Simulation summary

Within r2SCAN, an O atom (bonded to 2 In and 2 Zn; 3.88 Å from the defect) at an O vacancy holding two H (charge +2; as one H on metal and a hydroxyl; the missing O was bonded to 1 Ga and 3 Zn; nearest metals Zn at 1.8 Å, Zn at 1.9 Å, Zn at 2.7 Å, Ga at 3.1 Å and In at 3.4 Å) in non-crystalline InGaZnO₄ (remark: such values missed their lab check; a learned potential made the glass) is found to have a C_Q (e²qQ/h) of ¹⁷O of -1.70 MHz and a quadrupole asymmetry parameter η of 0.81.